Calculated properties

crystal, symmetry, system, theory, tensile surface stress averaged over directions [N/m]
Tm6Ni2Ga, Immm, "(101) surface, terminated by half a layer of Ga, with TmNi beneath", r²SCAN, 0.4
LaIr3, R-3m, "(10-11) surface, ending in half a plane of La over Ir", r²SCAN, 3.9
MgMnGe, P4/nmm, "(001) surface, ending in Mg over Ge", r²SCAN, 1.0
Ti5Ge4, Pnma, "(100) surface, ending in Ge over 2 Ti and 2 Ti", r²SCAN, 1.1
Y6VO12, R-3, "(21-34) surface, Y6VO12-terminated, with Y6VO12 beneath", r²SCAN, 0.3
Zr6FeAl2, P-62m, "(0001) surface, terminated by half a layer of Zr3Fe, with Zr3Al2 beneath", r²SCAN, 1.3
La6SiP4, Cmcm, "(001) surface, terminated by half a layer of LaSi, with La beneath", r²SCAN+rVV10, 0.1
HgGeSe, C2/m, "(100) surface, Hg-terminated, with Ge beneath", r²SCAN+rVV10, 0.0
BaTiO3, C2221, "(110) surface, ending in BaO (out of Ba2Ti2O2) over 2 O, BaTi2O (out of Ba2Ti2O2) and 4 O", r²SCAN, 0.8
ScGe, Cmcm, "(001) surface, ending in ScGe over ScGe", r²SCAN, 2.4
ZrCuSiAs, P4/nmm, "(100) surface, ZrCuSiAs-terminated, with ZrCuSiAs beneath", r²SCAN, 1.3
Sr2WO5, C2/c, "(001) surface, ending in half a plane of O over Sr", r²SCAN, 1.8